1. CH2CHCHCH2O* → CH2CHCHCH2* + O* on Ru(0001): rev-vdW-DF2 (remark: this method missed its lab check) activation energy from the adsorbed reactant 0.67 eV
2. scission of surface-bound SiF2(CH3)2 into surface-bound SiF2CH3 and CH3 on Mo(110): RPBE//rev-vdW-DF2 (remark: DFT didn't follow the whole path; the reactant is unbound in this method, so this means little) activation energy from the adsorbed reactant 1.11 eV